Calculated properties

- ZrNbCSi (R3m): optB88-vdW average DOS within approximately ±0.2 eV of the Fermi level 0.733 states/eV per atom, average band velocity magnitude at E_F 3.138 10⁵ m/s
- A15 PtMo3, under biaxial strain of +2% in the (111) plane: r²SCAN (remark: doubtful: the average over energy may be far from the value at the Fermi level itself, and can even change the other way) average DOS within approximately ±0.2 eV of the Fermi level 1.034 states/eV per atom
- half-Heusler CoNbSb: rVV10 average DOS within approximately ±0.2 eV of the Fermi level 1.526 states/eV per atom, average band velocity magnitude at E_F 1.950 10⁵ m/s
- Pd5InAs (P4/mmm), -1% biaxial strain in the (001) plane: GGA-PBE average DOS within approximately ±0.2 eV of the Fermi level 0.175 states/eV per atom, elastic strain energy 2.373 meV per atom, average in-plane stress (tensile positive) -2.284 GPa
- orthorhombic Sc2PCl (Fmmm): AM05 average DOS within approximately ±0.2 eV of the Fermi level 0.750 states/eV per atom
- NbW6 (Fmmm), +0.5% uniaxial strain along [001]: GGA-PBE average DOS within approximately ±0.2 eV of the Fermi level 0.413 states/eV per atom, elastic strain energy 0.428 meV per atom, longitudinal stress in uniaxial tension (+) or compression (−) 1.708 GPa
- orthorhombic ordered Ta1.5Nb1.5Si2 (Amm2): r²SCAN average DOS within approximately ±0.2 eV of the Fermi level 0.618 states/eV per atom
- B1 TiC, at a pressure of 3 GPa: GGA-PBE average DOS within approximately ±0.2 eV of the Fermi level 0.148 states/eV per atom